Simulation summary

DFT (r2SCAN) predicts that PdCrO4 in Cmmm has a unit cell dimension a of 6.327 Å, a unit cell dimension b of 6.327 Å, a lattice constant c of 3.015 Å, a crystal density of 6.120 g/cm^3, a mean nearest-neighbour distance of 1.912 Å and a closest atom–atom distance of 1.888 Å.
DFT (r2SCAN) predicts that a (010)-oriented slab of Co5Pt6Cu (thickness ≈ 11 Å, indexed as {110} in the underlying tetragonal cell, Ir substituted for the outermost Co) (remark: doubtful) has a total magnetic moment per atom of 0.7 μB/atom.
rVV10 gives a Mo_Te^0 center in ordered MoS1.5Te0.5 in Pmc21 (24-atom host supercell, chemical potentials taken from the elemental phases) an energy of formation of 3.7 eV.
hybrid DFT (HSE06) gives the (001) surface of Sc2IrO6 in P42/mnm (14.0 Å film) (remark: doubtful: it includes the strain energy of another functional's geometry) an E_surf of 1.7 J m-2.
DFT (PBEsol) predicts that a (100)-oriented HfWSi surface in Pnma (13.8 Å thick film) has a work function φ of 3.5 eV.
hybrid DFT (HSE06) predicts that LiAgSO4 in I-4 has a calculated widest band gap in the vicinity of the Fermi level of 4.690 eV and a calculated HOMO-LUMO energy gap ΔEHL of 4.690 eV.
DFT (r2SCAN) gives a neutral B-on-V antisite in TaVB3 in Cmcm (50-atom cell) a DOS within ~0.4 eV of EF of 0.297 states/eV per atom.
vdW-DF2 gives a (010)-oriented Mg2Cd3STe4 surface in Cm (9.0 Å thick film) an ionization energy of 5.8 eV.
hybrid DFT (HSE06) predicts that a (110)-oriented Ti2Ru3Ni2Al3 surface in C2/m (8.0 Å thick film) (remark: doubtful: it includes the strain energy of another functional's geometry) has an E_surf of 2.5 J m-2.
mBEEF predicts that a two-dimensional crystal of CaPb2Br6 has an ionization energy of 7.6 eV.
PBEsol+DMFT predicts that the (10-10) surface of Hf6NiSe2 in P-62m (6.3 Å film) has a maximum long-time d-shell magnetic moment in the paramagnetic phase of 0.064 μ_B, a maximum instantaneous local moment of a d shell of 1.086 μ_B and a m*/m_band of 1.019.
HISS gives an In_Al center (site 1 of 2) in Co2NiCuAl4 in Amm2 (1 in every 16 substituted) a DOS within ~0.4 eV of EF of 0.209 states/eV per atom.
PET-OMat-S (machine-learned potential) predicts that a two-dimensional crystal of GaCl3 has an average in-plane Young's modulus Y2D of 27.66 N/m.
hybrid DFT (HSE06) predicts that SrCa3Ru2Ga2 in Cm has an average volume per atom of 30 Å³/atom.
DFT (PBEsol) predicts that the (010) surface of TiVO4 in Imm2 (9.4 Å film) has an E_surf of 0.7 J m-2.
hybrid DFT (HSE06) gives an Al_Mn center in MnBiAsO5 in P-1 (1 in every 4 substituted) a calculated HOMO-LUMO energy gap ΔEHL of 0.061 eV and a maximum local spin moment of 4.588 μ_B.
PET-OMat-S (machine-learned potential) predicts that a Co_Ge center (site 1 of 2) in Pt2Ge in P31m (1 in every 9 substituted) has a substitution energy of 1.5 eV.
optB88-vdW predicts that a (010)-oriented Rb2CuTaSe4 surface in Fddd (13.8 Å thick film) has an electron affinity (EA) of 3.0 eV.
rev-vdW-DF2 gives a (010)-oriented slab of LuYO4 (roughly 7 angstroms thick, using the ordered phase's crystallographic axes, outermost lutetium atoms replaced by lanthanum) an electron affinity (EA) of 1.5 eV.
MS-B86bl gives a Cd_Tl center (site 2 of 2) in LaScTl2Se4 in P2/m (1 in every 8 substituted) a M_tot per cell of 1 μ_B and a maximum local spin moment of 0.248 μ_B.
r2SCAN+rVV10 gives an In_Ti center (5-fold site) in HfTi2GeO8 in Cm (1 in every 6 substituted) a substitution energy of 6.4 eV.
PET-OMat-S (machine-learned potential) gives a V_Mg^0 center in MgPb2SSe2 in P3m1 (24-atom host supercell, chemical potentials taken from the elemental phases) an energy of formation of 3.3 eV.
DFT (r2SCAN) gives a (110)-oriented Hf2MnRh surface in Fm-3m (9.0 Å thick film) (remark: doubtful: it includes the strain energy of another functional's geometry) an E_surf of 2.0 J m-2.
DFT (PBEsol) gives a (110)-oriented slab of HfPd2In (~10 Å thick) a unit cell dimension a of 4.736 Å, a unit cell dimension b of 6.326 Å, a mean nearest-neighbour distance of 2.720 Å and a z_max − z_min of the atomic positions of 7.395 Å.
DFT (PBEsol) predicts that RuIrCuAl in P4mm has an average volume per atom of 13 Å³/atom.
hybrid DFT (HSE06) gives a (100)-oriented ordered AlP0.8Sb0.2 surface in I-4 (4.4 Å thick film) an E_surf of 1.2 J m-2.
DFT-LDA predicts that SrZnAsF in P4/nmm (remark: doubtful: it includes the strain energy of another functional's geometry) has an E_f of -2.0 eV atom⁻¹.
optB86b-vdW predicts that Cd5ZnSe2Te4 in P3m1 has a calculated widest band gap in the vicinity of the Fermi level of 0.205 eV and a calculated HOMO-LUMO energy gap ΔEHL of 0.205 eV.
DFT-LDA predicts that Rb2IrO2F4 in C2/m has a DOS within ~0.2 eV of EF of 0.552 states/eV per atom, a spin polarization near EF of 96.00 % and a maximum local spin moment of 0.394 μ_B.
r2SCAN+rVV10 gives a sheet of InGaTe2 in P3m1 (2 layers) (remark: doubtful) an ionization energy of 5.2 eV.
r2SCAN+SOC predicts that the (001) surface of Pd4Au3Sn2 in C2/m (8.4 Å film) (remark: doubtful: it includes the strain energy of another functional's geometry) has an E_surf of 1.3 J m-2.
r2SCAN+rVV10 gives P substituting for Te (site 1 of 6) in TiMo3Se2Te6 in P3m1 (1 in 18) a DOS within ~0.4 eV of EF of 0.317 states/eV per atom.